DFT results

1. LaCoGa2 in Cmmm: r2SCAN with spin–orbit coupling Co orbital magnetic moment (spin quantization axis along [1 −2 0]) 0.094 Bohr magnetons
2. trigonal BiMgIrO6 in P-31c: r2SCAN with spin–orbit coupling orbital moment μL of Ir for spins parallel to the c axis 0.012 Bohr magnetons, orbital moment μL of O for spins parallel to the c axis 0.005 Bohr magnetons, Ir orbital magnetic moment (spin quantization axis along [1 −1 0]) 0.044 Bohr magnetons, O orbital magnetic moment (spin quantization axis along [1 −1 0]) 0.007 Bohr magnetons
3. Mn2CuSnGe in Pmma: r2SCAN with spin–orbit coupling Ge orbital moment for magnetization along the b axis -0.001 Bohr magnetons, Ge orbital moment for magnetization along the a axis 0.003 Bohr magnetons
4. orthorhombic Pt2MnSi in Cmcm: r2SCAN with spin–orbit coupling orbital moment μL of Mn for spins parallel to the c axis 0.020 Bohr magnetons, Pt orbital moment for magnetization along the a axis 0.011 Bohr magnetons, Mn orbital moment for magnetization along the a axis 0.036 Bohr magnetons, Si orbital moment for magnetization along the a axis -0.007 Bohr magnetons
5. orthorhombic V2FeB2 in Immm: r2SCAN with spin–orbit coupling Fe orbital moment for magnetization along the a axis 0.039 Bohr magnetons, Fe orbital moment for magnetization along the b axis 0.037 Bohr magnetons
6. tetragonal TaCoNi6 in P4/mmm: r2SCAN with spin–orbit coupling orbital moment μL of Co for spins parallel to the c axis 0.066 Bohr magnetons
7. monoclinic MnH2S2 in C2/m: r2SCAN with spin–orbit coupling Mn orbital moment for magnetization along the b axis 0.003 Bohr magnetons, orbital moment μL of Mn for spins parallel to [1 0 0.01] 0.003 Bohr magnetons
8. tetragonal YCo2GeP in I4mm: r2SCAN with spin–orbit coupling orbital moment μL of Y for spins parallel to the c axis -0.004 Bohr magnetons, Y orbital moment for magnetization along the a axis -0.006 Bohr magnetons, Co orbital moment for magnetization along the a axis 0.022 Bohr magnetons